Compound; System; Theory; Remark; Result
aqueous-phase scission of the yttrium–oxygen bond in Y(OH)F(H2O)-OY(OH)2(H2O) (a molecular model for Y2O3) by HF; pathway with the entering group first bound to the metal, at 1 M etchant with 3 more explicit waters; ωB97M-V/SMD//B3LYP-D4; "this method missed its lab check; the metal has fewer neighbors than in many solids, so may react far more easily than its film; the metal may hold too few waters; ωB97M-V's barriers on metals are below measured ones; forms with a further bridge, which can be much lower, were left out"; "Gibbs energy barrier at 25 °C (largest rise from the reactants or any minimum reached first) 36.7 kJ/mol; log10 of the Eyring rate per bond in s⁻¹ (25 °C, 1 mol/L of etchant) 6.4"
aqueous-phase Si-O bond-breaking reaction between the HF2⁻ anion and Si(OH)F2-OH; 3 added explicit waters, c(etchant) = 1 mol/L, along the associative path; r2SCAN-D4/SMD//B3LYP-D4; this method missed its lab check; "Gibbs energy barrier at 25 °C (largest rise from the reactants or any minimum reached first) 26.8 kJ/mol; log10 of the Eyring rate per bond in s⁻¹ (25 °C, 1 mol/L of etchant) 8.1"
the aqueous oxidation of the Ga-P bond of Ga(OH)2(H2O)-PH2 (a cluster model of GaP) by H2O2; 4 further explicit waters, etchant at 1 mol/L, multistep oxidation; ωB97M-V/SMD//B3LYP-D4; "this method missed its lab check; probably too high, as this functional overestimates saddles with a long O-O bond; the metal has fewer neighbors than in many solids, so may react far more easily than its film; the metal may hold too few waters; ωB97M-V's barriers on metals are below measured ones"; "Gibbs energy barrier at 25 °C (largest rise from the reactants or any minimum reached first) 101.2 kJ/mol; log10 of the Eyring rate per bond in s⁻¹ (25 °C, 1 mol/L of etchant) -4.9"
HF2⁻-induced Si–Si cleavage of SiH2(SiH3)-SiH3 in water (cluster model for Si); 2 added explicit waters, c(etchant) = 1 mol/L, along the associative path; ωB97M-V/C-PCM//B3LYP-D4; this method missed its lab check; "Gibbs energy barrier at 25 °C (largest rise from the reactants or any minimum reached first) 97.2 kJ/mol; log10 of the Eyring rate per bond in s⁻¹ (25 °C, 1 mol/L of etchant) -4.2"
Si-O bond cleavage in Si(OH)F2-OH by HF in aqueous solution; plus 3 explicit H2O, etchant conc. 1 M, proceeding associatively on a path other than the lowest found; ωB97M-V/SMD//B3LYP-D4; "this method missed its lab check; the vibrations don't confirm a saddle"; Gibbs energy barrier at 25 °C (largest rise from the reactants or any minimum reached first) 40.0 kJ/mol
the aqueous cleavage of the Ge-O bond of Ge(SiH3)3-OH (a cluster model of SiGe) by H2O2 (keeping its O-O bond); 3 further explicit waters, etchant at 1 mol/L, direct path with no adduct; PBE0-D3(BJ)/SMD//B3LYP-D4; this method missed its lab check; "Gibbs energy barrier at 25 °C (largest rise from the reactants or any minimum reached first) 97.9 kJ/mol; log10 of the Eyring rate per bond in s⁻¹ (25 °C, 1 mol/L of etchant) -4.4"
the aqueous oxidation of the Si-Si bond of SiH(OH)2-SiH3 (a cluster model of silicon) by peracetic acid with HF; 3 further explicit waters, etchant at 1 mol/L, its parts already together, an alternative to the lowest path found, multistep oxidation; ωB97M-V/C-PCM//B3LYP-D4; this method missed its lab check; Gibbs energy barrier at 25 °C (largest rise from the reactants or any minimum reached first) 76.8 kJ/mol
F⁻-assisted Si–Ge bond oxidation by H2O2 in water for the Si(OH)3-GeH3 cluster model of SiGe; 3 additional explicit solvent waters, etchant standard state 1 mol/L, etchant pieces together from the start, non-lowest alternative, multistep oxidation; ωB97M-V/SMD//B3LYP-D4; "this method missed its lab check; ωB97M-V's barriers for Ge and SiGe are far above those from measured etch rates"; Gibbs energy barrier at 25 °C (largest rise from the reactants or any minimum reached first) 66.9 kJ/mol